Calculated properties

Zr2Al3 (space group Fdd2); r²SCAN; unscreened Drude plasma energy: 3.17 eV; unscreened plasma energy (minimum over polarisation directions): 2.50 eV; ħω of the lowest plasmon: 16.34 eV; solar absorptance of an opaque sample: 47 %; visible light transmittance of a 10 nm film: 24 %; hyperbolic spectral bandwidth Δ(ħω): 0.00 eV
Np2RaF11 (space group Ibam); r2SCAN+U; DOS at the Fermi level: 0.75 per eV per atom
PaMnPbO6 (space group C2); r²SCAN; hole effective mass along a direction 12° from [10−1]: 4.0 m_0; hole effective mass along [010]: 9.1 m_0; hole effective mass along a direction 5° from [101]: 25 m_0
Ti2MgC (space group P6_3/mmc); r²SCAN; bulk modulus B: 103 GPa